DFT results

- low-density amorphous InGaZnO4 (4.75 g/cm³), O atom (bonded to 2 In, 1 Ga and 1 Zn at 1.85 to 2.31 Å), melt-quench model no. 4, without defects: r2SCAN (remark: such values missed their lab check; a learned potential made the glass) ¹⁷O quadrupolar coupling constant C_Q 2.47 MHz, EFG tensor asymmetry 0.85